GLLB-SC predicts that Cd2HgZn3S6 (#156) (-2% biaxial strain in the (10-10) plane) has a computed smallest direct gap of 1.924 eV.
DFT (PBEsol) predicts that CuAlSTe (#24) has a computed smallest direct gap of 0.714 eV.
DD-PBE0 predicts that Ga2AlAs3 (#156) (+1.2% biaxial strain in the (0001) plane) has a computed smallest direct gap of 1.061 eV.
DFT (PBEsol) gives ordered In0.25Al0.75Sb0.5As0.5 (#160) a computed smallest direct gap of 0.204 eV.